{"compound": "Ag3(CO3)2", "space_group": "P-1, no. 2", "method": "r2SCAN+rVV10", "largest spin moment within a sphere [μB]": 0.30}
{"compound": "Ca2CuO2Br", "space_group": "R-3m, no. 166", "method": "r²SCAN", "nearest neighbours (Cu–O) [Å]": 1.80, "nearest neighbours (Ca–O) [Å]": 2.26, "nearest neighbours (Ca–Br) [Å]": 3.10}
{"compound": "Ca2AuP", "space_group": "R3m", "method": "HSE06", "calculated band gap [eV]": 0.69}
{"compound": "RbLiSbCl6", "space_group": "P312, no. 149", "method": "r2SCAN+rVV10", "largest spin moment within a sphere [μB]": 0.19}
{"compound": "Pd2Ag3Au6", "space_group": "C2/m", "method": "r²SCAN", "electrons per atom (filled shells, Pd 4d)": 9.5, "band centre from the Fermi level (filled shells, Pd 4d) [eV]": -2.16, "electrons per atom (filled shells, Ag 4d)": 9.9, "band centre from the Fermi level (filled shells, Ag 4d) [eV]": -4.54, "electrons per atom (filled shells, Au 5d)": 9.8, "band centre from the Fermi level (filled shells, Au 5d) [eV]": -4.24}
{"compound": "barium chromium fluoride (BaCrF4)", "space_group": "I4/mcm, no. 140", "method": "HSE06", "calculated least direct gap [eV]": 5.02}
{"compound": "VO2 (vanadium(IV) oxide)", "space_group": "P1, no. 1", "method": "r2SCAN+U", "electron mass (at 3° from the normal to the bc plane) [m_e]": 1.9, "electron mass (at 11° from [011]) [m_e]": 16, "electron mass (at 20° from the normal to the ab plane) [m_e]": 49}
{"compound": "Mo2Ir3B5", "space_group": "Imm2", "method": "r²SCAN", "states at the Fermi level per eV per atom of its element (Mo 4d)": 0.61, "states at the Fermi level per eV per atom of its element (Ir 5d)": 0.45, "states at the Fermi level per eV per atom of its element (B 2p)": 0.079}